compound  space group  theory  result
Ba₃SrIn  No. 51  r²SCAN  mean Bader charge (Ba) 0.78 e; mean Bader charge (Sr) -0.43 e; mean Bader charge (In) -1.91 e
PuPd₂GeSi  No. 107  r²SCAN  mean Bader charge (Pu) 1.50 e; mean Bader charge (Pd) -0.67 e; mean Bader charge (Ge) -0.36 e; mean Bader charge (Si) 0.20 e